Computed values

compound	symmetry	system	functional	remark	result	measured
Fr2NaAlCl6	Fm-3m	Pb substituting for Na, 1 in 4	PBEsol	-	substitution energy 3.8 eV	-
BaPtTeO$_6$(11-20) surface	P312, trigonal	film 10.5 angstroms in thickness	HISS	doubtful: the cells may differ in a second way, such as a distortion that only some of them made, so their differences needn't come from the stated change	EA 4.0 eV	-
BeZn$_3$Se$_2$S$_2$	Cmm2, orthorhombic	-	HSE06	-	average distance between S and its 4 nearest neighbours 2.310 Å	-
Hf$_2$S	P6$_3$/mmc, hexagonal	Sr-on-Hf substitution, 1/16 substitution	HISS	-	N(E) within ~0.4 eV of E$_F$ 0.191 states/eV per atom	-
IrRhZnAl	F-43m, cubic	Ni-on-Rh substitution, 1/8 substitution	PET-OMat-S (machine-learned potential)	-	substitution energy 0.5 eV	-
HfNb$_2$Se$_6$	C2/m, monoclinic	-	HSE06+D3(BJ)	-	N(E) within ~0.2 eV of E$_F$ 0.404 states/eV per atom	-
Li$_4$SrBi$_2$	R-3m, rhombohedral	-	HSE12+SOC	-	theoretical minimum direct band gap 0.885 eV; harmonic mean of the directional hole effective masses 0.138 m_e	-
Y3CBi	P4/mbm	-	HSE06	-	theoretical band gap 0.0 eV	-
TiPd2	I4/mmm	-	MACE-MPA-0 (machine-learned potential)	-	average volume per atom 16 Å³/atom	-
Hf5S8	R-3m	Br substituting for S (3-fold site), 1 in 16	MS-PBEl	-	N(E) within ~0.4 eV of E$_F$ 0.328 states/eV per atom	-
Ti$_3$TaW$_4$(100) surface	Cmm2, orthorhombic	film 7.9 angstroms in thickness	PBEsol	-	N(E) within ~0.2 eV of E$_F$ 1.177 states/eV per atom	-
Ti$_4$VGe$_3$	I4/mcm, tetragonal	-	PBEsol	-	average volume per atom 15 Å³/atom	-
V$_2$Pd$_2$C	R-3m, rhombohedral	neutral B interstitial defect, relative to the pure elements, supercell of 35 atoms	r²SCAN+SOC	doubtful: it includes the strain energy of another functional's geometry	E$_f$ -0.3 eV	-
CaF2	Fm-3m	Cu substituting for Ca, 1 in 8	PBE0	-	theoretical widest gap in the density of states around E$_F$ 5.731 eV; theoretical gap between the highest occupied and lowest unoccupied levels 5.731 eV; total spin magnetic moment of the cell 1 μ_B; largest on-site spin moment 0.852 μ_B	undoped CaF2 (fluorite, Fm-3m): band gap = 12.0 eV
GaAl$_6$P$_3$As$_4$	C2/m, monoclinic	Zn-on-Al substitution (next to 5 As and 1 P), 1/18 substitution	PET-OMAD-S (machine-learned potential)	-	substitution energy 0.7 eV	-
Ga$_4$Al$_4$As$_5$Sb$_3$	P3m1, trigonal	Zn-on-Ga substitution (site 2 of 4), 1/12 substitution	PET-OMat-S (machine-learned potential)	-	substitution energy 0.4 eV	-
VMo$_6$(0001) surface	R-3m, rhombohedral	film 18.8 angstroms in thickness	HISS	-	N(E) within ~0.2 eV of E$_F$ 0.422 states/eV per atom	-
CrPO$_5$	P4/n, tetragonal	-	LDA	doubtful	electron band mass 2.16 m_e	-
K2NaP	P63mc	-	r²SCAN	doubtful: the cell and its end members may not have kept one structure	energy relative to the composition-weighted average of Na$_3$P and K$_3$P in their P63/mmc forms 51.50 meV per atom	-
Mg$_3$RhAg$_2$(10-10) surface	P-3m1, trigonal	film 3.9 angstroms in thickness	HISS	-	N(E) within ~0.2 eV of E$_F$ 0.270 states/eV per atom	-
kesterite Cu$_2$ZnSnSe$_4$	-	Re-on-Cu substitution (site 1 of 2), 1/10 substitution	r²SCAN	doubtful	substitution energy 3.4 eV	-
MgSc$_4$PtCu$_2$(10-10) surface	R-3m, rhombohedral	film 6.7 angstroms in thickness	HSE06	doubtful: it includes the strain energy of another functional's geometry	surface formation energy 1.4 J/m^2	-
YPtAuIn	F-43m, cubic	Ag-on-Au substitution, 1/8 substitution	MVS	-	N(E) within ~0.4 eV of E$_F$ 0.463 states/eV per atom	-
La$_2$Hf$_2$O$_5$Se$_2$(101) surface	I4/mmm, tetragonal	film 12.0 angstroms in thickness	N12	-	E$_{vac}$ − E$_{VBM}$ 3.8 eV	-